Computed values

According to r²SCAN, Sr<sub>3</sub>BiF<sub>4</sub> [P4/mmm] has an energy of formation of -3.4 eV/atom.